Computed values

Within r²SCAN, PdIrMg4Si2 in P-6m2 is found to have a field gradient Vzz (Ir) of 9.74 ×10²¹ V/m², a field gradient's asymmetry (Ir) of 0.00, a quadrupole coupling size (Ir) of 192 MHz and a highest NQR line (Ir) of 96.1 MHz.